Calculated properties

Q: What does PBEsol give for Cs2HgClBr3 in #71 (under biaxial strain of +0.5% in the (100) plane)?
A: The volume is 38 Å³/atom.